Computed values

[LDA on r2SCAN+rVV10 geometries] freestanding ZrO₂ membrane with (101) faces and 6 cation layers, derived from the tetragonal P42/nmc polymorph, indexed using lattice constants 3.6 × 3.6 × 5.2 Å, uncoated, 1 V_O and 2 Zr-site Sm per lateral cell of 45 Å², dopants confined to the outermost cation plane (remark: not checked against measurements): ΔE_sol for host + bixbyite Sm₂O₃ → Sm-doped host + monoclinic ZrO₂ = -0.820 eV per Sm, doping-induced change in the vacuum level difference (dopant-side surface minus opposite surface) = -0.59 eV